Sr₂Al₆O₁₁ (space group Pnnm), (001)-oriented surface, outermost layer AlO₂ (out of AlO₄), subsurface Sr₄Al₂O₆ and, on the other side, outermost layer 2 O (out of AlO₄), subsurface Al₂O₂ | r²SCAN | γ_avg 1.67 J m-2 | energy of filled surface states above the top of the valence band 1.06 eV | energy separation of unfilled surface states below the conduction-band bottom 0.83 eV | mean direction-averaged surface stress (tensile positive) 0.4 N/m
TaFeB (space group P-62m), (10-10)-oriented surface, outermost layer a half layer of Fe, subsurface B and, on the other side, outermost layer a half layer of Fe, subsurface TaFeB | r²SCAN | γ_avg 3.59 J m-2 | mean direction-averaged surface stress (tensile positive) 3.1 N/m
Y₈SiAs₄S₃ (space group R-3m), (0001)-oriented surface, outermost layer a half layer of Y, subsurface SiS₃ and, on the other side, outermost layer a half layer of Y, subsurface 4 As | r²SCAN | γ_avg 1.69 J m-2 | mean direction-averaged surface stress (tensile positive) -0.5 N/m
ordered Hf₀.₇₅Zr₀.₂₅O₂ (space group I-42m), (114)-oriented surface, outermost layer a half layer of O, subsurface a half layer of O and HfZr and, on the other side, outermost layer a half layer of O, subsurface a half layer of O and 2 Hf | r²SCAN | γ_avg 1.27 J m-2 | energy of filled surface states above the top of the valence band 1.12 eV | mean direction-averaged surface stress (tensile positive) 4.3 N/m
AgCu₃V₄O₁₂ (space group Im-3), (100)-oriented surface, outermost layer 4 O, subsurface 4 V and, on the other side, outermost layer AgCu₃O₄, subsurface 4 O | r²SCAN | γ_avg 1.01 J m-2 | mean direction-averaged surface stress (tensile positive) -0.8 N/m
La3FeAl3Ge2 (space group P-62m), (11-20) surface, ending in Al over 2 La and, on the other side, ending in 2 Al over FeGe2 | r²SCAN | γ_avg 1.08 J m-2 | mean direction-averaged surface stress (tensile positive) 0.5 N/m
Na2YbCdSb2 (space group Pmc21), (010) surface, ending in Na over Na and, on the other side, ending in Sb over Na | r²SCAN+rVV10 | γ_avg 0.64 J m-2 | mean direction-averaged surface stress (tensile positive) 0.6 N/m
Ti₅Si (space group R32), (10-11)-oriented surface, outermost layer Ti, subsurface Si and, on the other side, outermost layer Ti, subsurface Ti and Ti | r²SCAN | γ_avg 2.22 J m-2 | mean direction-averaged surface stress (tensile positive) 2.1 N/m
aluminum orthoarsenate (space group I-4), (112)-oriented surface, outermost layer a half layer of O, subsurface 2 O and AlAs and, on the other side, outermost layer a half layer of O, subsurface AlAs | r²SCAN | γ_avg 1.21 J m-2 | energy of filled surface states above the top of the valence band 2.04 eV | mean direction-averaged surface stress (tensile positive) -0.2 N/m
CuCr2Se4 (space group Fd-3m), (110) surface, ending in Se over Cr and, on the other side, ending in CuCrSe2 over Se | r²SCAN | γ_avg 0.85 J m-2 | mean direction-averaged surface stress (tensile positive) 0.6 N/m
Fe₁₃Ge₃ (space group Pm-3m), (111)-oriented surface, outermost layer a half layer of Fe, subsurface 4 Fe and 4 Fe and, on the other side, outermost layer a half layer of Fe, subsurface FeGe₃ | r²SCAN | γ_avg 2.14 J m-2 | mean direction-averaged surface stress (tensile positive) 1.5 N/m
V₅B₆ (space group Cmmm), (001)-oriented surface, outermost layer V₃B₂, subsurface V₂B₄ and, on the other side, outermost layer V₂B₄, subsurface V₃B₂ | r²SCAN | γ_avg 4.45 J m-2 | mean direction-averaged surface stress (tensile positive) 1.6 N/m